Simulation summary

compound	symmetry	theory	remark	highest zone-center phonon frequency [cm-1]
LaZn$_{2}$GaAl	Imm2, orthorhombic	MACE-MPA-0 (machine-learned potential)	without LO-TO splitting	249
BaAs$_{2}$O$_{4}$	R$\bar{3}$m, rhombohedral	rev-vdW-DF2	without LO-TO splitting	796